Calculated properties

CdTe (cadmium(II) telluride) [#62] by optB88-vdW → elastic Debye temperature 129.7 K [measured: CdTe (F-43m): Debye temperature 160 K (calorimetric, limit T to 0 K)]
Co4PtAl5 [P4/mmm], +1.6% biaxial strain in the (001) plane by r²SCAN+rVV10 → density of states within about 0.2 eV of the Fermi level 0.417 states/eV per atom
ordered Sn₀.₂₅Ge₀.₁₂₅Si₀.₆₂₅ [#44] by DFT (PBEsol) → longitudinal speed of sound in a polycrystal 5.704 km/s, transverse speed of sound in a polycrystal 3.305 km/s, elastic Debye temperature 380.1 K
PtPd3Ni4 [I4/mmm] by vdW-DF-cx → density of states within about 0.2 eV of the Fermi level 1.572 states/eV per atom, spin polarisation near the Fermi level -70.29 %, largest spin moment on one atom 0.762 μB
TaRuP [Pnma] by BLYP → density of states within about 0.4 eV of the Fermi level 0.361 states/eV per atom
C₇H₁₁NO₅ [#2], +2% uniaxial strain along [010], other dimensions held by rVV10 → calculated band gap 2.68 eV
NaNdTa2O6 [Fm-3m] by DFT (PBEsol) → density 8.219 g/cm³, mean distance to the nearest neighbour 2.156 Å, lattice constant a 7.964 Å, mean distance from the Nd site to its 12 nearest neighbours 2.816 Å
Cs2NbBr6 [C2/m], on the lattice of Tl2NbBr6 by DFT (r2SCAN) → mean distance to the nearest neighbour 2.810 Å, mean distance from the Cs site to its 5 nearest neighbours 3.674 Å
Mg₅MnS₆ [#12] by DFT (r2SCAN) → hole mass (harmonic mean over directions) 0.642 m_e, largest spin moment on one atom 4.434 μB
Fe₃Ir₅CoNi [#6] by PBEsol+DMFT → largest lasting moment of a d shell in the paramagnet 1.275 μB, largest instantaneous moment of a d shell 2.161 μB, mass enhancement of the quasiparticles 2.010
Ru2AgCu5 [P3m1], +3% uniaxial strain along [0001] by LAK → density of states within about 0.2 eV of the Fermi level 0.722 states/eV per atom, energy relative to the unstrained cell 6.030 meV/atom, uniaxial stress, positive in tension 5.208 GPa
FeCo₂PtN [#123], at 6 GPa by DFT (PBEsol) → change in volume -2.183 %
ordered Ta₀.₅Nb₀.₅Zn₃ [#123] by r²SCAN+rVV10 → volume 14.6 Å³ per atom
SiC2N4 [Pn-3m], +3.6% biaxial strain in the (111) plane, other dimensions held by G0W0+BSE (remark: doubtful: the result may have an error that comes from the set-up or the analysis) → median energy of the optical transitions 7.607 eV
CoAl₅ [#164] by PET-OMat-S (machine-learned potential) → volume 15.0 Å³ per atom
N (elemental nitrogen) [#194], at 1.5 GPa by r²SCAN+rVV10 (remark: doubtful) → hole mass (harmonic mean over directions) 2.626 m_e